Simulation summary

Within PBEsol, the (010) surface of LaCu2F6 (space group C2/m) (8.1 Å film) is found to have a surface energy of 0.4 J/m2.
Within EAM (force field), Mg<sub>3</sub>Zr<sub>4</sub> (space group I4/mmm, #139) is found to have a bulk modulus of 80 GPa.
Within PBEsol, a Cd atom occupying an In lattice site (Cd<sub>In</sub>) (next to 1 Cl and 5 I) in ordered InCl<sub>0.25</sub>I<sub>0.75</sub> (space group Cmmm, #65) (1/16 substitution) (remark: doubtful) is found to have a net spin moment of the cell of 0.333 μB and a largest spin moment on one atom of 0.107 μB.
Within SevenNet-l3i5 (machine-learned potential), a neutral Cr vacancy (V<sub>Cr</sub>) in CrMn<sub>2</sub>Al (space group P4/mmm, #123) (32-atom supercell, referenced to the pure elements) is found to have a formation energy of 2.1 eV.
thallium metaphosphate (space group P2<sub>1</sub>/c, #14) was studied in HSE06, where its computed smallest direct gap equals 5.284 eV.
A N atom occupying a C lattice site (N<sub>C</sub>) (next to 3 Hf and 3 W) in Hf<sub>2</sub>Nb<sub>2</sub>WC<sub>5</sub> (space group R3m, #160) (1/20 substitution) was studied in TM, where its density of states within about 0.4 eV of the Fermi level equals 0.283 states/eV per atom.
Pb substituting for Ga in L12 Fe3Ga (space group Pm-3m) (1 in 8) was studied in r2SCAN, where its substitution energy equals 2.3 eV.
Within OFR2, the (10-10) face of Sc<sub>2</sub>Ir<sub>3</sub>Ga (space group P-3m1, #164) (d<sub>slab</sub> = 11.5 Å) (remark: doubtful: it includes the strain energy of another functional's geometry) is found to have a surface energy of 2.2 J/m2.
A Cl atom occupying a S lattice site (Cl<sub>S</sub>) (site 1 of 2) in 4Hb-tantalum(IV) sulfide (1/24 substitution) was studied in HSE06+D3(BJ), where its density of states within about 0.4 eV of the Fermi level equals 0.435 states/eV per atom.
Within v2-sregTM, a (001) film of Ir2Rh (about 11 Å thick) is found to have a density of states within about 0.2 eV of the Fermi level of 1.123 states/eV per atom.
Within SCAN+rVV10, Ge substituting for In in InBi (space group P-6m2) (1 in 18) (remark: doubtful: it includes the strain energy of another functional's geometry) is found to have a substitution energy of 0.2 eV.
Within r2SCAN+SOC, an Y atom occupying a Ti lattice site (Y<sub>Ti</sub>) in MoSi2-type Ti<sub>2</sub>Pd (1/18 substitution) (remark: doubtful: it includes the strain energy of another functional's geometry) is found to have a substitution energy of 1.0 eV.
LaPd<sub>4</sub>Zn<sub>7</sub>Ga (space group Cm, #8) (pair in the far arrangement) was studied in optPBE-vdW (remark: doubtful: the cells may differ in a second way, such as a distortion that only some of them made, so their differences needn't come from the stated change), where its density of states within about 0.4 eV of the Fermi level equals 0.468 states/eV per atom.
The (110) surface of Hf4RuZn3 (space group P4/mmm) (9.2 Å film) was studied in PBEsol, where its density of states within about 0.2 eV of the Fermi level equals 0.752 states/eV per atom.
Within HSE06, ordered NaSbSe<sub>1.5</sub>S<sub>0.5</sub> (space group Pm, #6) is found to have a median energy of the optical transitions of 4.118 eV and an energy of mixing from NaSbSe2 and NaSbS2 in the R-3m structure of 2.362 meV/atom.
A neutral Pt-on-Ni antisite defect (Pt<sub>Ni</sub>) (site 3 of 4) in Fe<sub>6</sub>CoPtNi<sub>4</sub> (space group Cm, #8) (calculated in a cell of 36 atoms) was studied in r2SCAN, where its density of states within about 0.4 eV of the Fermi level equals 0.709 states/eV per atom, its spin polarisation near the Fermi level equals -63.29 %, its net spin moment of the cell equals 65.85 μB and its largest spin moment on one atom equals 3.045 μB.
Within PBEsol+DMFT, MnGaGe (space group P4/nmm, #129) is found to have a largest lasting moment of a d shell in the paramagnet of 1.840 μB and a largest instantaneous moment of a d shell of 2.530 μB.
A neutral Cd vacancy (V<sub>Cd</sub>) (site 2 of 3) in Cd<sub>3</sub>Zn<sub>4</sub>O<sub>7</sub> (space group R3m, #160) (calculated in a cell of 42 atoms) was studied in r2SCAN, where its mean outward shift of the defect site's first shell of neighbours equals 0.053 Å and its largest shift of a host atom equals 0.061 Å.
Mg3ZnV2O8 (space group R-3m) was studied in r2SCAN, where its density equals 4.213 g/cm³, its mean distance to the nearest neighbour equals 1.891 Å, its lattice constant a equals 5.919 Å, its lattice constant c equals 14.35 Å, its mean distance from Mg to its 6 nearest neighbours equals 2.074 Å and its mean distance from Zn to its 6 nearest neighbours equals 2.094 Å.
The (010) face of gadolinium trifluoride (space group Pnma, #62) (d<sub>slab</sub> = 10.4 Å) was studied in r2SCAN, where its surface energy equals 0.7 J/m2.
Within HSE06, the (100) face of strontium peroxide (space group Immm, #71) (d<sub>slab</sub> = 14.7 Å) is found to have a computed smallest direct gap of 3.405 eV.
A Be atom occupying an Al lattice site (Be<sub>Al</sub>) in nickel aluminum oxide (space group I4<sub>1</sub>/amd, #141) (1/8 substitution) was studied in PBEsol, where its substitution energy equals 2.5 eV.
Within HSE06, ordered MgSe<sub>0.5</sub>S<sub>0.5</sub> (space group P4/mmm, #123) (remark: doubtful: it includes the strain energy of another functional's geometry) is found to have an energy of mixing from MgSe and MgS in the Fm-3m structure of 22.15 meV/atom.
A neutral Li vacancy (V<sub>Li</sub>) in LiBaBi (space group P4/nmm, #129) (24-atom supercell, referenced to the pure elements) was studied in AM05 (remark: doubtful: it includes the strain energy of another functional's geometry), where its formation energy equals 1.3 eV.